{"compound": "Hf-site Si near the a-HfO2/a-In3GaZn2O8 interface", "system": "0.2 Å from interface 1 in a-In3GaZn2O8, coordinated by 6 O", "method": "HSE06", "remark": "one site in one model; this method missed its lab check", "isotropic hyperfine coupling constant A_iso of the 17O nucleus with the most spin density, charge state +1 [MHz]": -57.1}
{"compound": "reaction Ni(tmeda)Cl* → NiCl* + tmeda* on Al-terminated Ni2Al3(10-11)", "system": "tmeda: tetramethylethylenediamine", "method": "RPBE//rev-vdW-DF2", "remark": "this method puts whole depositions too far uphill", "reaction energy relative to isolated adsorbed species, without coadsorbate interactions [eV]": 0.17}